Within r2SCAN+rVV10, AgTaSb2Te6 (P-3m1) (remark: the magnetic order is undecided) is found to have a magnetic moment of 0.09 μB/atom. AlTa3N6 (P-4m2) was studied in r2SCAN, where its magnetic moment equals 0.00 μB/atom. CrSbF10 (P2_1/c) was studied in r2SCAN+U+rVV10 (remark: the magnetic order is undecided), where its magnetic moment equals 0.08 μB/atom. Al6CuPd3Fe2 (Immm) was studied in r2SCAN, where its magnetic moment equals 0.00 μB/atom.